DFT results

Compound, Space group, System, Functional, Result
Rb-Na-Bi compound RbNa2Bi, "Fm-3m, #225", "(110) slab, 14.1 Å slab", DFT-HSE06, E_vac − E_CBM 2.90 eV
Cu2SnCl6, R3, -, rVV10, lowest Γ-point phonon frequency excluding acoustic modes (imaginary reported as negative) 62.47 cm-1
scandium silicide Sc5Si3, "I4/mcm, #140", "(101) slab, 11.9 Å slab", r2SCAN+rVV10, density of states within about 0.2 eV of the Fermi energy 0.941 states/eV per atom
Pd2P, Fm-3m, "(311) surface, 8.5 Å film", rev-vdW-DF2, work function Φ 5.02 eV